DFT results

At the HSE06 level, a v_S× center (site 1 of 3) in ordered PbS0.625Se0.375 in P-1, triclinic (32-site supercell) shows a calculated widest band gap in the vicinity of the Fermi level of 0.260 eV and a calculated energy separation between the highest filled and lowest empty states of 0.260 eV.